r²SCAN-D4/SMD//B3LYP-D4 with no outer waters predicts that the aqueous conversion of [In(C5HF6O2)(H2O)4]²⁺ (octahedral, singlet, ligand bound by 2 carbonyl O) to [In(C5HF6O2)(H2O)5]²⁺ (pentagonal bipyramidal, singlet, ligand bound by 2 carbonyl O) (balanced by liquid water; ligand, in any protonation state: hexafluoroacetylacetonate) (remark: not checked against measurements) has a standard Gibbs energy change at 25 °C of 9.4 kJ/mol.
ωB97M-V/SMD//B3LYP-D4 with no outer waters gives the aqueous conversion of [Ni(NH3)4(H2O)2]²⁺ (octahedral, triplet) to [Ni(NH3)4(H2O)]²⁺ (square pyramidal, triplet) (balanced by liquid water) (remark: not checked against measurements) a standard Gibbs energy change at 25 °C of 16.4 kJ/mol.